low-density amorphous InGaZnO$_4$ (5.53 g/cm³), O atom (bonded to 1 In and 2 Ga; to 2 Ga and 1 Zn without the defect; 3.45 Å from the defect) at interstitial H (charge -1; as a hydroxyl; nearest metals Ga at 2.2 Å, Zn at 2.4 Å, In at 2.7 Å, Ga at 2.8 Å and Zn at 2.9 Å)
functional: LAK on r2SCAN geometries
remark: such values missed their lab check; a learned potential made the glass; metals trap two of the electrons, and in HSE06 such forms are almost never as stable as charge +1; includes a lasting rearrangement of the glass; the sign means little, as η is near 1
quadrupole coupling C_Q of ¹⁷O: -4.95 MHz